First-principles data

Within DFT (r2SCAN), orthorhombic USc2C3 (#71) is found to have a formation energy of -0.6 eV/atom.
La3PtNTe (P21/m) was studied in r²SCAN+rVV10, where its formation energy equals -1.5 eV/atom.
Within r²SCAN+rVV10, C15H19NO5 (P-1) is found to have a formation energy of -0.2 eV/atom.
rhombohedral CaAuBi (#160) was studied in r²SCAN+rVV10, where its formation energy equals -0.7 eV/atom.
Within DFT (r2SCAN), orthorhombic Au4In (#74) is found to have a formation energy of -0.1 eV/atom.
Within r²SCAN+rVV10, rhombohedral SrCaSe2 (#166) is found to have a formation energy of -2.4 eV/atom.
Within DFT (r2SCAN), cubic Sc2NiRh (#225) is found to have a formation energy of -0.8 eV/atom.
Within DFT (r2SCAN), tetragonal ZrTi2Al5 (#139) is found to have a formation energy of -0.5 eV/atom.
Within DFT (r2SCAN), CuMgP2O7 (C2) is found to have a formation energy of -2.3 eV/atom.
Within DFT (r2SCAN), Gd2Ta2O7Cl2 (C2/m) is found to have a formation energy of -3.3 eV/atom.
orthorhombic Ca3Mg4Rh4 (#71) was studied in DFT (r2SCAN), where its formation energy equals -0.3 eV/atom.
monoclinic CdGeI4 (#12) was studied in r²SCAN+rVV10, where its formation energy equals -0.5 eV/atom.
KCa2AcSe4 (P2/m) was studied in r²SCAN+rVV10, where its formation energy equals -2.2 eV/atom.
monoclinic CsBaTaS4 (#11) was studied in r²SCAN+rVV10, where its formation energy equals -1.7 eV/atom.
monoclinic Mn3O(SeO3)3 (#12) was studied in r²SCAN+U, where its formation energy equals -1.4 eV/atom.
Within r²SCAN+rVV10, AgCuZrTe3 (C2/m) is found to have a formation energy of -0.6 eV/atom.
tetragonal Ta3Zn (#123) was studied in DFT (r2SCAN), where its formation energy equals 0.0 eV/atom.
monoclinic Gd5Tc2O12 (#12) was studied in DFT (r2SCAN), where its formation energy equals -3.1 eV/atom.
Within r²SCAN+rVV10, monoclinic C20H22O4 (#5) is found to have a formation energy of -0.2 eV/atom.
Within DFT (r2SCAN), W3Al (Cmcm) is found to have a formation energy of 0.0 eV/atom.
tetragonal Pt3AuBe2 (#123) was studied in DFT (r2SCAN), where its formation energy equals -0.6 eV/atom.
orthorhombic La12Co5Ge (#71) was studied in DFT (r2SCAN), where its formation energy equals -0.1 eV/atom.
Within DFT (r2SCAN), monoclinic Cs4TlPu3O12 (#12) is found to have a formation energy of -2.3 eV/atom.
monoclinic C10H10Cl2N2 (#15) was studied in r²SCAN+rVV10, where its formation energy equals -0.2 eV/atom.